Calculated properties

compound; symmetry; method; film k at 193 nm; film RI at 193 nm
Mg2VO3; P-3m1; r2SCAN+U with the gap of HSE06, with independent particles; 0.09; 2.01